Simulation summary

- cubic ordered Mg0.75Hg0.25S(100) slab in P-43m, #215, top layer Hg (out of MgHg), then 2 S, from the bulk band edges: r²SCAN ionization potential (IP) 6.53 eV